r²SCAN+rVV10 gives Au4Rh (No. 87) a ρ_calc of 17.97 g/cm3, an energy above the convex hull of competing phases of 95 meV atom⁻¹, a cohesive energy of the solid of 4.12 eV atom⁻¹ and a density of states at the Fermi energy of 0.45 per eV per atom. r2SCAN gives Ag2CdS3SeSi (No. 8) a lowest antisite pair formation energy of 0.20 eV. PBEsol predicts that Mg3Sc4 (No. 139) has a cell volume per atom of 23.2 Å³ per atom. r2SCAN predicts that Ni4YZn8 (No. 139) has a cell volume per atom of 13.7 Å³ per atom. r2SCAN predicts that the AuCuSn(210) surface (No. 216) has a specific surface energy of 0.77 J/m². r2SCAN predicts that NiRhSn4 (No. 123) has a calculated band gap of 0.00 eV. r²SCAN+rVV10 predicts that chalcopyrite Sb2SiZn (no spin) has an E_f of 0.00 eV atom⁻¹. When CsHgSe3Y (Cmcm) is measured, the density is 5.954 g/cm³ (orthorhombic, calculated from X-ray cell). r²SCAN+rVV10 gives CsHgSe3Y (No. 63) a ρ_calc of 5.90 g/cm3, an energy above the convex hull of competing phases of -12 meV atom⁻¹ and a cohesive energy of the solid of 3.78 eV atom⁻¹. r2SCAN predicts that LaN5Si3 (No. 19) has an E_f of -1.48 eV atom⁻¹. r²SCAN+rVV10 predicts that the N3Sn2Ti5(01-15) surface (No. 166) has a specific surface energy of 1.52 J/m². r2SCAN predicts that CuNiSc (No. 63) has a ρ_calc of 6.38 g/cm3, an energy above the convex hull of competing phases of 14 meV atom⁻¹, a cohesive energy of the solid of 4.54 eV atom⁻¹ and a density of states at the Fermi energy of 0.67 per eV per atom. HSE06 with spin-orbit coupling where it matters, at 300 K predicts that orthorhombic neodymium ferrite (carriers: holes) (remark: without spin-orbit coupling) has a m*_DOS,h (HSE06) of 1.83 mₑ. TDDFT on the F centre (PBE0, in an embedded cluster) predicts that Sr2SeS (R-3m) has a TDDFT mean energy of the F-centre absorption band of 2.40 eV, a lowest F-center absorption energy (TDDFT) of 2.28 eV and a TD-DFT splitting of the F-centre absorption band of 0.19 eV. r²SCAN with the RPA's correction predicts that a neutral N vacancy in Hf2N (P42/mnm) has an energy to create a vacancy of the most electronegative constituent (RPA-corrected) of 3.54 eV. r2SCAN gives As5Sc6Se (No. 12) a modulus of rigidity of 64 GPa and a modulus of elasticity of 155 GPa. r²SCAN+rVV10 gives Ga4SnSb2S (I-42m) a cell volume per atom of 26.6 Å³ per atom.